DFT results

[HSE06 hybrid DFT] sapphire (Al2O3), Ir incorporated on the Al sublattice, charge -3, spin 1/2, about C1 symmetry, nucleus: Al with 3 O at 1.79 to 1.81 Å, 2.34 Å from the atom with the most spin (remark: this charge is never the stable one; the isotropic part lacks core polarization): ²⁷Al principal hyperfine constant Aii (smallest in magnitude) = -11.3 MHz, aluminum-27 A-tensor principal value ranked second by magnitude = -12.5 MHz, ²⁷Al principal hyperfine constant Aii (largest in magnitude) = -13.0 MHz